r2SCAN+rVV10 gives AlAsTe (Pnma) a magnetization M of 0.00 μ_B/atom.
r2SCAN+rVV10 gives Ag3LiO6Si2 (Pc) an average volume per atom of 12.4 A^3/atom.